r2SCAN on HSE06 geometries predicts that a cadmium–manganese defect pair (Cd<sub>Ga</sub>–Mn<sub>Ga</sub>) in wurtzite GaN (charge +1, spin 1, about Cs symmetry, nucleus: Cd with 4 N at 2.15 to 2.28 Å, part of the defect, 3.24 Å from the atom with the most spin) (remark: the isotropic part lacks core polarization) has a ¹¹¹Cd isotropic hyperfine coupling constant of -23.3 MHz and an axial hyperfine parameter b of ¹¹¹Cd (defined by A∥ = a + 2b) of -1.90 MHz.